{"compound": "NaLiInBr₃", "space_group": "P2₁/m, no. 11", "method": "r²SCAN+rVV10", "E_f [eV atom⁻¹]": -1.37}
{"compound": "C₁₃H₁₄N₂O₆", "space_group": "P1, no. 1", "method": "r²SCAN+rVV10", "E_f [eV atom⁻¹]": -0.32}
{"compound": "K₂NpF₈", "space_group": "I4/mmm, no. 139", "method": "r2SCAN", "E_f [eV atom⁻¹]": -3.21}
{"compound": "barium orthothiophosphate", "space_group": "R3̄m, no. 166", "method": "r²SCAN+rVV10", "E_f [eV atom⁻¹]": -1.48}
{"compound": "CrHf₃S₈", "space_group": "R3̄m, no. 166", "method": "r²SCAN+rVV10", "E_f [eV atom⁻¹]": -1.49}
{"compound": "CoPt₁₂Ga₃", "space_group": "P4/mmm, no. 123", "method": "r2SCAN", "E_f [eV atom⁻¹]": -0.37}
{"compound": "Fr2LiYBr6", "space_group": "Fm-3m", "method": "r²SCAN+rVV10", "E_f [eV atom⁻¹]": -2.08}
{"compound": "TlCuPdF₅", "space_group": "Imma, no. 74", "method": "r2SCAN", "E_f [eV atom⁻¹]": -1.71}
{"compound": "C₈H₁₈N₂O₁₂Se₂V₂", "space_group": "P1̄, no. 2", "method": "r²SCAN+U+rVV10", "E_f [eV atom⁻¹]": -0.76}
{"compound": "CuP₁₅", "space_group": "P1̄, no. 2", "method": "r²SCAN+rVV10", "E_f [eV atom⁻¹]": -0.02}
{"compound": "ordered AgTe₀.₅S₁.₅", "space_group": "Cc, no. 9", "method": "r2SCAN", "E_f [eV atom⁻¹]": -0.09}
{"compound": "Ni₄AuGa", "space_group": "C2/m, no. 12", "method": "r2SCAN", "E_f [eV atom⁻¹]": -0.08}